* MgCd2STe2 (Cm), (010) surface plane, 8.8 Å film: r2SCAN surface energy 0.32 J/m²
* Ti4Ru5Ga (P4/mmm), (110) surface plane, 8.6 Å film: PET-OMat-S (machine-learned potential) surface energy 2.37 J/m²
* CdSnAsSb (Cc), (010) surface, 4.5 Å film: HSEsol (remark: doubtful: it includes the strain energy of another functional's geometry) surface energy 0.46 J/m²
* Rb2Te5 (C2/m), (001) surface plane, 10.2 Å film: LDA (remark: doubtful: it includes the strain energy of another functional's geometry) surface energy 0.24 J/m²
* Al3BP3As (Pmm2), (010) surface, 9.3 Å film: PBEsol surface energy 0.92 J/m²
* Pb4SnSSe4 (I4/m), (100) surface plane, 19.1 Å film: revTPSS (remark: doubtful: it includes the strain energy of another functional's geometry) surface energy 0.32 J/m²
* Y3Co (Pnma), (100) surface, 3.4 Å film: HSE06 (remark: doubtful: it includes the strain energy of another functional's geometry) surface energy 1.05 J/m²
* YNbN2O (Pmc21), (010) surface, 12.3 Å film: r²SCAN+D3(BJ) surface energy 1.19 J/m²
* ordered Pb2CdS1.5Se1.5 (C2/m), (010) surface plane, 18.5 Å film: PBEsol surface energy 0.42 J/m²
* Zn5SSe3Te (R3m), (11-20) surface, 6.0 Å film: HSE06 surface energy 0.34 J/m²
* MoSi2-type Au2Al, (101) surface plane, 12.4 Å film: HISS (remark: doubtful: it includes the strain energy of another functional's geometry) surface energy 1.29 J/m²
* HfTi2Si2 (P4/mbm), (100) surface, 6.9 Å film: MACE-MPA-0 (machine-learned potential) surface energy 2.22 J/m²
* Nb2Sn (I4/mmm), (001) surface, 4.5 Å film: MACE-MPA-0 (machine-learned potential) surface energy 2.43 J/m²
* RuIr3 (P63/mmc), (10-10) surface, 9.4 Å film: SG4 (remark: doubtful: it includes the strain energy of another functional's geometry) surface energy 3.07 J/m²
* TiTaNb2N4 (P4mm), (110) surface plane, 6.5 Å film: r²SCAN+D3(BJ)-ATM surface energy 1.76 J/m²
* Ta2NbCo9 (R-3m), (0001) surface, 18.5 Å film: r2SCAN (remark: doubtful) surface energy 2.21 J/m²